Task: estimate the WC result for zinc blende SiGe.
Answer: relative total energy (R3̄m phase taken as zero) 3.29 meV atom⁻¹

Task: estimate the MACE-MPA-0 (machine-learned potential) result for HfSnO4 [P21/c].
Answer: relative total energy (R3̄m phase taken as zero) -109.9 meV atom⁻¹

Q: What does PET-OMAD-S (machine-learned potential) give for platinum telluride (PtTe) [Fm3̄m, #225] (remark: doubtful: it includes the strain energy of another functional's geometry)?
A: The relative total energy (R3̄m phase taken as zero) is 174.0 meV atom⁻¹.

Q: What does WC give for Pb₂SSe [R3̄m, #166] (initial space group Cm) (remark: doubtful: it includes the strain energy of another functional's geometry)?
A: The relative total energy (R3̄m phase taken as zero) is -0.01 meV atom⁻¹.